crystal & space group & system & method & remark & result \\
\hline
tetragonal Ag4Mg2Ba & I4/mmm, No. 139 & - & DFT-PBEsol & - & mean density of states in a window of roughly ±0.4 eV centred on EF 0.382 states/eV per atom \\
tetragonal MnTiSc2Si2 & P-4m2, No. 115 & Cu_Mn defect, 1/4 substitution & DFT-r2SCAN & doubtful & mean density of states in a window of roughly ±0.4 eV centred on EF 0.606 states/eV per atom; spin polarization near the Fermi level -15.72 %; total spin moment ms of the cell 1.572 Bohr magnetons; largest single-site spin moment (m_max) 3.121 Bohr magnetons \\
hexagonal PtY2Si3 & P6/mmm, No. 191 & As_Si defect, 1/12 substitution & HISS+SOC & - & mean density of states in a window of roughly ±0.4 eV centred on EF 0.243 states/eV per atom \\
YTaN2 & Pnma & - & HSE03 & - & mean density of states in a window of roughly ±0.4 eV centred on EF 0.142 states/eV per atom \\